| Crystal | Space group | Case | Functional | Relative enthalpy ΔH vs. the Pmmm polymorph [meV atom⁻¹] |
|---|---|---|---|---|
| KBaI2Br | P4/mmm, no. 123 | at 1.5 GPa | r2SCAN meta-GGA | 42.00 |